DFT results

vacancy-compensated In-doped Pca2₁ HfO2, In on 18.8% of cation sites and vacancies on 4.69% of O sites, stress-free, one quasi-random Hf26In6O61 cell, single domain, axis 1 the long one and 3 along the polarization as counted from fluorite / DFT (PBEsol) (remark: not checked against measurements) / e31 -0.26 C/m2 / e32 -0.40 C/m2 / e15 0.10 C/m2 / e24 0.84 C/m2
Ta at the (11-21)[1-100] symmetric tilt grain boundary in hcp Ru, substituting for Ru, 1.19 solute atoms per nm² / PBEsol + Landauer transport (remark: the same calculation in r2SCAN missed its lab check on pure metals' clean boundaries; may not be converged) / increase in resistance-area product over the clean boundary 0.060 fΩ m² / area-specific resistance 0.457 fΩ m² / average reflection probability R 41.6 % / Landauer conductance per unit cross-sectional area 0.9105 ×10¹⁵ S/m²